DFT results

polar tetragonal (P4mm) PbTiO3(001) slab between the (001) faces of two short-circuited platinum electrodes, 17 cation planes thick, ending in PbO, fcc Pt strained to fit the film, abrupt single-domain model, planes counted from the interface that the polarization points away from; r2SCAN+rVV10 (remark: not checked against measurements); out-of-plane polar cation-anion offset in cation plane 7: 0.46 Å; out-of-plane polar cation-anion offset in cation plane 8: 0.33 Å; out-of-plane polar cation-anion offset in cation plane 9: 0.45 Å; out-of-plane polar cation-anion offset in cation plane 10: 0.33 Å; out-of-plane polar cation-anion offset in cation plane 11: 0.45 Å; out-of-plane polar cation-anion offset in cation plane 12: 0.33 Å
zero-bias junction of w-Al0.67Sc0.33N(0001) with Nb-terminated NbN(111) on both sides, 8 cation layers thick, ordered alloy with zigzag minority-cation chains, rocksalt NbN strained to match the film, abrupt interfaces, single domain, layers numbered from the interface the polarization points away from; r2SCAN+rVV10 (remark: not checked against measurements; the electrode is strained by up to 5.0%); out-of-plane polar cation-anion offset in cation plane 7: 0.48 Å; out-of-plane polar cation-anion offset in cation plane 8: 0.45 Å
a shorted capacitor of wurtzite Al0.67Sc0.33N (0001) between Ti-ended TiN(111) electrodes, 8 cation planes thick, ordered alloy with zigzag chains of the rarer cation, rock-salt TiN strained to fit the film, abrupt single-domain model, with 1 N added for each outermost cation at its top interface, polarized toward the top interface, planes counted from the interface that the polarization points away from; r2SCAN+rVV10 (remark: not checked against measurements; the electrode is strained by up to 5.6%); out-of-plane polar cation-anion offset in cation plane 7: 0.55 Å; out-of-plane polar cation-anion offset in cation plane 8: 0.56 Å
parallel-plate capacitor of wurtzite-type Al0.67Sc0.33N(0001) with both W(110) plates grounded, 8 cation planes thick, ordered alloy with zigzag chains of the rarer cation, bcc W strained to fit the film, abrupt single-domain model, planes counted from the interface that the polarization points away from; r2SCAN+rVV10 (remark: not checked against measurements); out-of-plane polar cation-anion offset in cation plane 7: 0.52 Å; out-of-plane polar cation-anion offset in cation plane 8: 0.55 Å
a shorted capacitor of wurtzite Al0.67Sc0.33N (0001) on Ti-ended TiN(111) and under Ru(0001), 8 cation planes thick, ordered alloy with zigzag chains of the rarer cation, rock-salt TiN and hcp Ru strained to fit the film, abrupt single-domain model, polarized away from the top interface, planes counted from the interface that the polarization points away from; r2SCAN+rVV10 (remark: not checked against measurements; the bottom electrode is strained by up to 5.6%); out-of-plane polar cation-anion offset in cation plane 7: 0.50 Å; out-of-plane polar cation-anion offset in cation plane 8: 0.53 Å
polar tetragonal (P4mm) KNbO3(001) slab between the (001) faces of two short-circuited silver electrodes, 17 cation planes thick, ending in NbO2, fcc Ag strained to fit the film, abrupt single-domain model, polarity named as it started, planes counted from the interface that the polarization points away from; r2SCAN+rVV10 (remark: not checked against measurements; the film lost most of its polarization as it relaxed); out-of-plane polar cation-anion offset in cation plane 7: 0.12 Å; out-of-plane polar cation-anion offset in cation plane 8: 0.06 Å; out-of-plane polar cation-anion offset in cation plane 9: 0.05 Å; out-of-plane polar cation-anion offset in cation plane 10: 0.01 Å; out-of-plane polar cation-anion offset in cation plane 11: -0.04 Å; out-of-plane polar cation-anion offset in cation plane 12: -0.05 Å
MFM capacitor at V = 0 (film: Pca21 Hf0.5Zr0.5O2 (001), both electrodes: W (110)), 8 cation planes thick, ordered alloy, bcc W strained to fit the film, abrupt single-domain model, polarization counted from cubic fluorite, with 1 O added for each outermost cation at its top interface, polarized away from the top interface, planes counted from the interface that the polarization points away from; r2SCAN+rVV10 (remark: not checked against measurements); out-of-plane polar cation-anion offset in cation plane 7: 0.30 Å
zero-bias junction of w-AlN(0001) with C-terminated TiC(111) on both sides, 8-cation-layer film, NaCl-type TiC coherently strained to it, single domain, atomically abrupt interfaces, polarization pointing from layer 1 to the last layer; r2SCAN+rVV10 (remark: not checked against measurements); out-of-plane polar cation-anion offset in cation plane 7: 0.63 Å; out-of-plane polar cation-anion offset in cation plane 8: 0.63 Å
polar tetragonal (P4mm) BaTiO3(001) slab between the (001) faces of two short-circuited platinum electrodes, 17 cation planes thick, ending in TiO2, fcc Pt strained to fit the film, abrupt single-domain model, planes counted from the interface that the polarization points away from; r2SCAN+rVV10 (remark: not checked against measurements); out-of-plane polar cation-anion offset in cation plane 7: 0.11 Å; out-of-plane polar cation-anion offset in cation plane 8: 0.09 Å; out-of-plane polar cation-anion offset in cation plane 9: 0.11 Å; out-of-plane polar cation-anion offset in cation plane 10: 0.09 Å; out-of-plane polar cation-anion offset in cation plane 11: 0.11 Å; out-of-plane polar cation-anion offset in cation plane 12: 0.08 Å
slab of hexagonal wurtzite AlN(0001) in contact on both sides with the B-terminated surface of short-circuited TiB2(0001) electrodes, film thickness 8 cation planes, AlB2-type TiB2 electrodes strained to the film, sharp interfaces, single domain, plane index increasing in the direction of P; r2SCAN+rVV10 (remark: not checked against measurements); out-of-plane polar cation-anion offset in cation plane 7: 0.60 Å; out-of-plane polar cation-anion offset in cation plane 8: 0.62 Å
zero-bias junction of w-Al0.75Y0.25N(0001) with Nb-terminated NbN(111) on both sides, 8 cation layers thick, ordered alloy with zigzag minority-cation chains, rocksalt NbN strained to match the film, abrupt interfaces, single domain, layers numbered from the interface the polarization points away from; r2SCAN+rVV10 (remark: not checked against measurements; the electrode is strained by up to 7.4%; an electrode reconstructed); out-of-plane polar cation-anion offset in cation plane 7: 0.59 Å; out-of-plane polar cation-anion offset in cation plane 8: 0.56 Å
a shorted capacitor of wurtzite AlN (0001) between SrO-ended SrIrO3(001) electrodes, 8 cation planes thick, cubic perovskite SrIrO3 strained to fit the film, abrupt single-domain model, planes counted from the interface that the polarization points away from; r2SCAN+rVV10 (remark: not checked against measurements; an electrode reconstructed); out-of-plane polar cation-anion offset in cation plane 7: 0.54 Å; out-of-plane polar cation-anion offset in cation plane 8: 0.49 Å